First-principles data

crystal, symmetry, theory, result
hexagonal Hf4ZnC2P, No. 187, r2SCAN, energy of formation -0.91 eV/atom
triclinic Ce2Rh2Ga, No. 2, r2SCAN, "electrons per atom (filled shells, Ce 5d) 2.3; band centre from the Fermi level (filled shells, Ce 5d) -2.45 eV; electrons per atom (filled shells, Ce 4f) 1.1; band centre from the Fermi level (filled shells, Ce 4f) -0.82 eV; electrons per atom (filled shells, Rh 4d) 8.2; band centre from the Fermi level (filled shells, Rh 4d) -2.85 eV"
hexagonal LaY2Co6, No. 191, r2SCAN, mean Bader charge (La) 1.39 e; mean Bader charge (Y) 1.69 e; mean Bader charge (Co) -0.79 e
trigonal Mn2Ga2Si, No. 164, r2SCAN, resistivity times mean free path along worst axis 21.1 ×10⁻¹⁶ Ω m²; spin polarisation of current 28 %